Simulation summary

crystal, symmetry, theory, result
CrF₅Sr, C2/c, r2SCAN+U, m_h* along a 16 m0; m_h* along b 25 m0
YScOSe2, P4/nmm, DFT-r2SCAN, in-plane (ab) hole effective mass 0.66 m0; hole effective mass along the c axis 11 m0
MgMn₂O₈P₂, C2/c, r2SCAN+U, hole effective mass along the c axis 2.9 m0; hole effective mass along a* 36 m0
Br₆MnNaY, P3̄1c, r2SCAN+U+rVV10, in-plane (ab) hole effective mass 7.2 m0
AgBr₅GeK₂, Cmc2₁, r2SCAN+rVV10, m_h* along a 1.3 m0; hole effective mass along the c axis 1.4 m0
KMg₄O₁₂P₃, Pnnm, DFT-r2SCAN, hole effective mass along the c axis 6.3 m0; m_h* along b 15 m0; m_h* along a 37 m0
CsGeH, P21/m, r2SCAN+rVV10, hole effective mass at 11 degrees from the crystallographic a direction 0.75 m0; m_h* along b 0.85 m0; hole effective mass at 11 degrees from the direction perpendicular to the ab plane 3.6 m0
H₄SeTm₂, R3̄m, DFT-r2SCAN, in-plane (ab) hole effective mass 0.10 m0; hole effective mass along the c axis 1.4 m0
α-GeMn₂O₄, -, r2SCAN+U, m_h* along b 2.5 m0; m_h* along a 5.6 m0; hole effective mass along the c axis 8.8 m0
CdAl2Br6Cl2, P-3, r2SCAN+rVV10, in-plane (ab) hole effective mass 7.6 m0; hole effective mass along the c axis 4.4 m0
O₆RbTe₂Y, Pnma, DFT-r2SCAN, m_h* along a 1.0 m0; hole effective mass along the c axis 2.4 m0; m_h* along b 4.0 m0
Br₆HgMnTl₂, P1̄, r2SCAN+U+rVV10, m_h* along [110] 0.41 m0; effective mass of holes at an angle of 2° to [101] 0.63 m0
K2GeS6O21, P-3, DFT-r2SCAN, in-plane (ab) hole effective mass 11 m0
C₄₀H₂₄F₄N₂O₈Rh₂, P1̄, r2SCAN+rVV10, m_h* along a 0.63 m0
LaLuO₃, R3̄, DFT-r2SCAN, in-plane (ab) hole effective mass 1.6 m0; hole effective mass along the c axis 4.6 m0
Co₂CrO₅, C2/c, r2SCAN+U, hole effective mass at 8 degrees from the crystallographic a direction 1.1 m0; hole effective mass at 8 degrees from the direction perpendicular to the ab plane 2.3 m0; m_h* along b 4.0 m0
Br₃InSn, R3̄, r2SCAN+rVV10, in-plane (ab) hole effective mass 4.1 m0; hole effective mass along the c axis 2.1 m0
C₇H₁₀CuF₆NS₂, C2/c, r2SCAN+rVV10, hole effective mass at 18 degrees from the direction perpendicular to the ab plane 9.2 m0; hole effective mass at 18 degrees from the crystallographic a direction 20 m0; m_h* along b 27 m0
BeGe₂O₇Sr₂, P4̄2₁m, DFT-r2SCAN, in-plane (ab) hole effective mass 4.2 m0; hole effective mass along the c axis 16 m0
Na₂NpS₆Sc₂, C2/m, DFT-r2SCAN, m_h* along a 3.9 m0; m_h* along b 14 m0
F₃O₃V₂, Cm, r2SCAN+U+rVV10, effective mass of holes at an angle of 4° to [101] 2.0 m0; effective mass of holes at an angle of 5° to [101̄] 30 m0
Cl₄Rb₂V, I4/mmm, r2SCAN+U+rVV10, in-plane (ab) hole effective mass 5.5 m0
MoO₆Sr₂Y, C2/m, r2SCAN+U, m_h* along b 4.4 m0; effective hole mass along a direction tilted 11° from the c axis 5.6 m0; effective mass of holes at 11° to the bc-plane normal 28 m0
BiCu₂F₈Li, I422, DFT-r2SCAN, in-plane (ab) hole effective mass 22 m0